| compound | space group | theory | RI (long-wavelength limit) | clamped-ion dielectric permittivity ε(∞) | refractive index at 589 nm | static electronic birefringence | birefringence at 589 nm | direct absorption edge (α = 1 μm⁻¹) [eV] |
|---|---|---|---|---|---|---|---|---|
| CuCoAs2O7 | P1 | r2SCAN+U shifted to the HSE06 gap | 1.90 | 3.60 | 1.97 | 0.103 | 0.138 | 2.73 |